Compound; Space group; Case; Method; Remark; Result
gaseous SbCl3(py); -; name: trichloro(pyridine)antimony; ωB97X-D3(BJ); -; "q_Hirshfeld(Sb) 0.45 e; min. signed Hirshfeld charge on one Cl atom -0.24 e; maximum Hirshfeld atomic charge q_max(Cl) -0.19 e; Hirshfeld charge on the pyridine ligand 0.17 e"
Sr and Ti co-doped wurtzite GaN (25% and 25% of cation sites, respectively); -; stress-free, one quasi-random Ga24Sr12Ti12N48 cell, single domain; r2SCAN meta-GGA; not checked against measurements; "e33 1.09 C/m²; e31 -0.31 C/m²; e15 -0.24 C/m²; e31,f -0.84 C/m²"
amorphous oxide of In and Ga in the atomic ratio 1:1; -; "O atom (bonded to 1 In and 2 Ga; 1.57 Å from the defect) at interstitial H (charge +1; as a hydroxyl; nearest metals Ga at 2.3 Å, Ga at 2.4 Å, Ga at 2.7 Å, Ga at 2.8 Å and In at 2.9 Å)"; LAK on r²SCAN geometries; "such values missed their lab check; a learned potential made the glass"; NQCC C_Q for ¹⁷O 3.12 MHz
amorphous In-Ga-Zn-O (In:Ga:Zn = 2:3:1); -; Ga atom (bonded to 4 O at 1.84 to 1.92 Å) (the lower in coupling of 2 such), defect-free, quenched sample 7; LAK on r²SCAN geometries; "such values missed their lab check; a learned potential made the glass"; ⁷¹Ga C_Q -15.2 MHz
Ge(111) with one Br bonded to every outermost Ge atom; -; etch step (*Ge)3GeBr + HCl(g) → (*Ge)2GeBrCl + *GeH (HCl breaking the Ge-Ge back bond), 1.25 nm² cell; r²SCAN+rVV10; this method missed its lab check on barriers; "ΔE‡ relative to the adsorbed state 3.31 eV; transition-state energy relative to the separated reactants 3.12 eV; backward reaction barrier 1.36 eV; overall activation barrier (maximum energy increase from any state to a subsequent one) 3.31 eV"
the aqueous cleavage of the Si-O bond of SiF3-OSiH3 (a cluster model of SiO2) by HF; -; 1 further explicit water, etchant at 1 mol/L, associative path; LC-ωPBE-D3(BJ)/SMD//B3LYP-D4; "this method missed its lab check; a structure keeps a stray imaginary mode"; ΔG(IM2) relative to isolated reactants (adduct, T = 25 °C) 24.0 kJ mol⁻¹
initially bare monoclinic HfO2(-111), then modified (O replaced by 2 Cl: 0.8 per nm²); -; recoil ejection of HfCl2 from the surface, kick along the outward normal to the group HfCl2 as a whole with ligands that it shared with its neighbours, which has 5 Hf-O and 3 Cl-Hf bonds to the surface and whose Hf lies 1.77 Å below the highest atom, 1.31 nm² cell at 0 K, one trajectory after a recoil of 17.1 eV, the departing fragment being the kicked atoms with any ligands that hung on them, less any that have broken away; r²SCAN molecular dynamics; may be off, as the trajectory didn't conserve energy well; "total on-site magnetic moment of the departing fragment's atoms at 167.02 fs 0.00 μB; total on-site magnetic moment of the departing fragment's atoms at 238.08 fs 0.00 μB; total on-site magnetic moment of the departing fragment's atoms at 337.06 fs 0.00 μB; total on-site magnetic moment of the departing fragment's atoms at 457.06 fs 0.00 μB"
Si2N2O; Cmc21; F on O's site next to a vacancy of Si, charge -1, C1 symmetry, atom: the defect's F, with 1 Si as neighbours; r2SCAN meta-GGA; -; "largest principal self-force constant with all other atoms frozen 35.9 eV/Å²; on-site force constant along the intermediate principal axis (all other atoms fixed) 3.68 eV/Å²; smallest eigenvalue of the on-site force-constant matrix with all other atoms held fixed 2.74 eV/Å²"
V_O near the SiO₂/GaN(1-100) interface; -; 0.7 Å into the amorphous SiO2 from interface 1, total charge 0, reaction: the O vacancy + H2 → 2 H on its cations; r²SCAN+rVV10; "one path at one site in one model; an end point may not be fully relaxed; the path dips below its end; the end differs between HSE06 and r2SCAN; not checked against measurements"; relative energy of the final state (zero: separated neutral site and H₂ gas molecule) 1.16 eV
wurtzite ZnO; P63mc; Cu on Zn's site next to a vacancy of Zn, net spin 3 μB at charge 0 and 2 μB at charge -1; HSE06 + one-dimensional multiphonon theory; "a lower electronic state was found; the carrier changes its orbital on the way; from an extrapolated curve; near or past the s-wave limit, so it only shows fast capture; such values missed their lab check badly, and real capture can be far faster"; "hole trapping cross-section at room temperature, direct multiphonon mechanism, trap charge -1 before capture 7e-13 cm²; hole trapping cross-section at 150 K, direct multiphonon mechanism, trap charge -1 before capture 1.3e-12 cm²; hole trapping cross-section at 450 K, direct multiphonon mechanism, trap charge -1 before capture 4.6e-13 cm²; direct multiphonon hole capture coefficient at room temperature for the defect in charge state -1 6.3e-06 cm³/s; E_a(σ_p) near 300 K, q = -1 before capture -0.03 eV"
beta-Si3N4; P63/m; Hf on Si's site next to P on Si's site, charge 0, spin 1/2, about C1 symmetry; DD-PBE0 on HSE06 geometries; this charge is never the stable one; "total spin population on the Hf atoms 0.37 electrons; total spin population on the N atoms 0.30 electrons; total spin population on the P atoms 0.02 electrons; total spin population on the Si atoms 0.30 electrons"
product complex of the gas-phase reaction Ti(N(CH3)2)4 + SiH3NHSiH3 → Ti(N(SiH3)2)(N(CH3)2)3 + HN(CH3)2; -; "singlet; second reactant: a molecular model of an imide bridge; surface modeled: silicon nitride"; ωB97M-V//ωB97X-D3(BJ); not checked against measurements; relative enthalpy ΔH at 298 K (isolated reactants taken as zero) -63.5 kJ mol⁻¹
TiTaN₂; I4₁/amd; interstitial Sb atom (Sbᵢ), an ordered alloy; PBEsol on r²SCAN geometries; "not checked against measurements; it pushes an atom of N off its site"; E_sol(Sb) vs. bulk Sb 12.88 eV
bare GaN(10-10); -; ordered monolayer of the carboxylic acid C19H38O2 (R-COOH → RCOO* + H*, R = octadecyl, H* on a surface anion), 3.04 molecules per nm², 1 per cell; r²SCAN+rVV10 on rev-vdW-DF2 geometries; "this kind of calculation missed its lab check; such changes were mostly too negative"; work function shift ΔΦ on coating (vacuum-level step, excluding band bending) -1.26 eV
AlN (aluminium nitride); -; Al-site Co (Co_Al), net spin 5 μB at charge +1 and 4 μB at charge 0; HSE06 hybrid DFT; such values missed their lab check; PL band width W(0 K) for electron capture by the +1 state 0.53 eV
ZrN (zirconium(III) nitride); Fm-3m; in shear on (001) along [100], other stresses relaxed; r2SCAN meta-GGA; -; "d_min(Zr–N) at peak stress (neighbor pairs of the unstrained lattice) 2.24 angstrom; maximum Zr–N bond length at peak stress (bonds as defined in the unstrained crystal) 2.53 angstrom"